[HSE06 hybrid DFT] monoclinic Li3Tl2Br5 [No. 12]: electron effective mass m* = 0.62 mₑ
[revTPSS] tetragonal ordered In0.8Al0.2P [No. 119]: electron effective mass m* = 0.09 mₑ
[DFT (PBEsol)] tetragonal ordered In0.2Ga0.4Al0.4Sb [No. 119] (remark: doubtful: the gap is so narrow that the bands may be inverted): electron effective mass m* = 0.03 mₑ
[DFT (PBEsol)] orthorhombic Sr2CuAgF8 [No. 69]: electron effective mass m* = 1.83 mₑ